Computed values

monoclinic ordered Zr$_{0.5}$Ti$_{0.5}$Si (space group P2$_{1}$/m), (010) slab, 3.7 Å film
functional: LDA
calculated energy band gap: 0.00 eV

rhombohedral ordered ZnS$_{0.6}$Se$_{0.4}$ (space group R3m), Ga-for-Zn substitution (site 2 of 5), 20% Ga
functional: LDA
calculated width of the largest electronic gap close to E$_{F}$: 0.412 eV
calculated electronic gap between occupied and empty levels: 0.000 eV

triclinic Sb$_{6}$SeTe$_{8}$ (space group P1), neutral missing Te atom (site 5 of 8), 30-atom cell, from the pure elements
functional: r2SCAN
remark: doubtful: it includes the strain energy of another functional's geometry
energy of formation: 1.16 eV

rhombohedral CrSiTe$_{3}$ (space group R-3), Ga-for-Si substitution, 1 in 6
functional: PBE+D3(BJ)
ΔE$_{sub}$: 0.05 eV

trigonal ordered Ge$_{0.625}$Si$_{0.375}$ (space group P3m1), neutral missing Ge atom (site 3 of 5), 32-atom cell, Si-rich
functional: rev-vdW-DF2
remark: doubtful: it includes the strain energy of another functional's geometry
energy of formation: 2.15 eV

Fe3Sn (space group P63/mmc), (0001) surface, 8.5 Å film
functional: PBEsol
density of states N(E) averaged over approximately E$_{F}$ ± 0.2 eV: 0.747 states/eV per atom
spin polarization P close to the Fermi level: -29.56 %
highest spin magnetic moment among all atomic sites: 2.368 μB

HfZrS4 (space group P-3m1), I substituting for S (next to 3 Zr), 1 in 16
functional: PET-OMat-S+D3(BJ) (machine-learned potential)
ΔE$_{sub}$: 0.44 eV

cubic Te (space group Pm-3m), (111) slab, 14.5 Å film
functional: LDA
work function φ: 4.90 eV
measured: Te (P3121): work function 4.8 eV (approximate value)

CdI2-type FeCl$_{2}$, two-dimensional crystal, 1 layer
functional: PW91
net spin moment: 1.33 μ_B/atom

MgZnO2 (space group P3m1), (11-20) surface, 6.6 Å film
functional: PBE
mean nearest-neighbour (NN) spacing: 1.924 Å
vertical distance between the film's topmost and bottommost nuclei: 5.014 Å
minimum atomic pair distance r$_{min}$: 1.882 Å

Ge2SeTe (space group P3m1), neutral Ge vacancy (site 4 of 6), 36-atom cell
functional: r2SCAN
remark: doubtful: the result may have an error that comes from the set-up or the analysis
average outward relaxation of the first-neighbor shell around the defect: 0.263 Å

trigonal GaLiS$_{2}$ (space group P3m1), (11-20) slab, 15.2 Å film
functional: PBE
remark: doubtful: it includes the strain energy of another functional's geometry
E$_{surf}$: 0.18 J m⁻²